According to rev-vdW-DF2, the SiHOC(CH$_{3}$)(CHC(CH$_{3}$)(O)) surface species on Mo(110) (remark: this method missed its lab check) has a formation energy (against CH4(g), H2O(g), SiH4(g) and H2(g)) of 1.51 eV.
According to HSE06 (relaxed in HSE06), self-localized holes in the peroxide configuration (q = +2) in an amorphous Ga-Zn-O network with 1 Ga to every 2 Zn (no more than a few Å from an O site at the VB top that originally had one Ga–O bond of 1.82 Å and Zn–O bonds of 1.90 and 1.92 Å, Fermi level at E$_{c}$, defect-free film taken as zero) (remark: a learned potential made the glass; not checked against measurements, and a related check on crystals missed; one site in one model) has a formation energy (charge +2) of 3.83 eV.
According to rev-vdW-DF2, CH3C(CH3)CH3 adsorbed on N/Ti-terminated TiN(100) (remark: this method missed its lab check) has a formation energy (against CH4(g) and H2(g)) of 2.32 eV.
At the RPBE//rev-vdW-DF2 level, Cp adsorbed on Si-terminated CoSi2(111) precovered with 16.1 Si per nm² (supercell area of 1.12 nm²) (remark: the same calculation in rev-vdW-DF2 missed its lab check on clean surfaces) shows a formation energy (against CH4(g) and H2(g)) of 6.60 eV and a change in adsorption energy from the clean surface (positive if weaker) of -0.36 eV.
At the HISS level, amorphous indium gallium zinc oxide (In:Ga:Zn = 5:1:6 in atomic ratio) with interstitial oxygen (at a site where it rests at charge 0 as a peroxide ion, with O bonded to Zn at 2.00 Å, In at 2.18 Å, and O bonded to Zn at 2.05 Å, In at 2.20 Å, In at 2.34 Å, Fermi level at the conduction band minimum, against ½O2) (remark: a learned potential made the glass; not checked against measurements, and a related check on crystals missed; one site in one model; includes a lasting rearrangement of the glass) shows a formation energy (charge -2) of -1.58 eV.
At the DFT-HSE06 level, interstitial H near the interface of Al2O3 on As-terminated In0.5Ga0.5As(001) (1.3 Å into the In0.5Ga0.5As from interface 2, the lower As-terminated (001) face of In0.5Ga0.5As against Al2O3, bonded to 1 As at charge +1, bonded to 1 As at charge -1, Fermi level at the VBM of In0.5Ga0.5As, against H2 molecules) (remark: one site in one model; not converged with the cell's size; not checked against measurements) shows a formation energy (charge -1) of 0.71 eV.
According to rev-vdW-DF2, HCO adsorbed on Al-terminated Al3Ta(110) (remark: this method missed its lab check) has a formation energy (against CH4(g), H2O(g) and H2(g)) of 1.51 eV.
According to optB88-vdW//rev-vdW-DF2, SiHCH3 adsorbed on Si-terminated PtSi(011) (axes b < a < c) (remark: the same calculation in rev-vdW-DF2 missed its lab check) has a formation energy (against CH4(g), SiH4(g) and H2(g)) of -0.32 eV.
According to rev-vdW-DF2, Ru(Me-amd)(CO)2 adsorbed on Al-terminated RuAl(100) (Me-amd: N,N'-dimethylacetamidinate) (remark: this method missed its lab check; some starts fell apart, so it may be short-lived) has a formation energy (against Ru(s), CH4(g), NH3(g), H2O(g) and H2(g)) of 5.22 eV.
At the RPBE//rev-vdW-DF2 level, CHCO adsorbed on Ru(0001) precovered with 11.8 O per nm² (1.02 nm² cell) (remark: the same calculation in rev-vdW-DF2 missed its lab check on clean surfaces; an adsorbed state may be short-lived) shows a formation energy (against CH4(g), H2O(g) and H2(g)) of 4.37 eV and a change in adsorption energy from the clean surface (positive if weaker) of 1.33 eV.
At the rev-vdW-DF2 level, Cu(CF3C(O)CC(CF3)O) adsorbed on Al-terminated θ-CuAl2(001) (remark: this method missed its lab check) shows a formation energy (against Cu(s), H2O(g), CH4(g), HF(g) and H2(g)) of 7.97 eV.
According to optB88-vdW//rev-vdW-DF2, SiH$_{2}$N(CH$_{3}$)$_{2}$* on the Si-terminated RhSi(011) surface (MnP structure type, axes b < a < c) (remark: the same calculation in rev-vdW-DF2 missed its lab check) has a formation energy (against CH4(g), NH3(g), SiH4(g) and H2(g)) of -0.69 eV.
According to rev-vdW-DF2, CH$_{3}$NC(CH$_{3}$)NCH on CsCl-structured RuSi(110), mixed Ru/Si termination (remark: this method missed its lab check) has a formation energy (against CH4(g), NH3(g) and H2(g)) of 4.43 eV.
At the optB88-vdW//rev-vdW-DF2 level, CHCHCHCHC adsorbate on Al-terminated γ-TiAl (110) (remark: the same calculation in rev-vdW-DF2 missed its lab check) shows a formation energy (against CH4(g) and H2(g)) of 4.73 eV.
According to DFT-HSE06, one added water molecule (whole or as two hydroxyls) in amorphous Ga-Zn oxide (Ga:Zn = 1:5) (at a site beside a void where it rests at charge 0 as two hydroxyls, with O bonded to Zn at 2.01 Å, Zn at 2.05 Å, Zn at 2.09 Å, and O bonded to Ga at 1.94 Å, Zn at 2.07 Å, Zn at 2.12 Å, Fermi level at the conduction band minimum, against water vapour) (remark: a learned potential made the glass; not checked against measurements, and a related check on crystals missed; without dispersion; one site in one model; includes a lasting rearrangement of the glass) has a formation energy (charge 0) of -1.07 eV.
According to rev-vdW-DF2, TaCp(NH)(CO) adsorbed on N-terminated ε-TaN(10-11) (remark: this method missed its lab check) has a formation energy (against Ta(s), CH4(g), H2O(g), NH3(g) and H2(g)) of 2.58 eV.
According to r2SCAN+rVV10//rev-vdW-DF2, CH$_{2}$CHC on a C54 TiSi$_{2}$(131) surface terminated by both Si and Ti atoms (indexed with a < b < c) (remark: the same calculation in rev-vdW-DF2 missed its lab check) has a formation energy (against CH4(g) and H2(g)) of 2.92 eV.
At the HISS level, a single water molecule incorporated molecularly or as two hydroxyl groups in amorphous indium gallium zinc oxide (In:Ga:Zn = 4:1:1) (at a site beside a void where it rests at charge 0 as two hydroxyls, with O bonded to In at 2.17 Å, In at 2.22 Å, In at 2.26 Å, and O bonded to In at 2.24 Å, In at 2.24 Å, Fermi level at the conduction band minimum, against water vapour) (remark: a learned potential made the glass; not checked against measurements, and a related check on crystals missed; without dispersion; one site in one model; includes a lasting rearrangement of the glass) shows a formation energy (charge 0) of -1.10 eV.
According to HISS, interstitial O near the interface of SiO2 on Si(001) under 1.5% biaxial compression (0.1 Å into the Si from interface 1, bonded to 2 Si at charge 0, bonded to 2 Si at charge -2, Fermi level at the VBM of Si, against O2 molecules) (remark: one site in one model; not checked against measurements) has a formation energy (charge 0) of -4.20 eV and a formation energy (charge -2) of 1.18 eV.
According to r2SCAN+rVV10//rev-vdW-DF2, SiClI on tetragonal WSi$_{2}$(112) with Si termination (remark: the same calculation in rev-vdW-DF2 missed its lab check) has a formation energy (against HCl(g), SiH4(g), HI(g) and H2(g)) of -2.60 eV.
According to rev-vdW-DF2, CH$_{3}$N(CH$_{3}$)CH$_{2}$CHN(CH$_{3}$)CH$_{3}$(ads) on Ni(111) (remark: this method missed its lab check) has a formation energy (against CH4(g), NH3(g) and H2(g)) of 4.46 eV.
According to rev-vdW-DF2, OH(ads) on Rh(211) (remark: this method missed its lab check) has a formation energy (against H2O(g) and H2(g)) of -0.58 eV.
At the DD-PBE0 level, Cl_O in amorphous Ga-Zn oxide (Ga:Zn = 5:1) (O site, d(Ga–O) = 1.83, 1.84, 1.92 Å in the defect-free cell, E$_{F}$ = E$_{CBM}$, chemical potentials from ½Cl$_{2}$ and ½O$_{2}$) (remark: a learned potential made the glass; not checked against measurements; one site in one model) shows a formation energy (charge +1) of 4.38 eV.
According to DD-PBE0, a-InGaZnO$_{4}$ containing one excess H2O as molecular water or two hydroxyls (at a site beside a void where it rests at charge 0 as two hydroxyls, with O bonded to Ga at 1.83 Å, Zn at 1.92 Å, and O bonded to Ga at 1.91 Å, In at 2.11 Å, Fermi level at the conduction band minimum, against water vapour) (remark: a learned potential made the glass; not checked against measurements, and a related check on crystals missed; without dispersion; one site in one model; includes a lasting rearrangement of the glass) has a formation energy (charge 0) of -1.40 eV.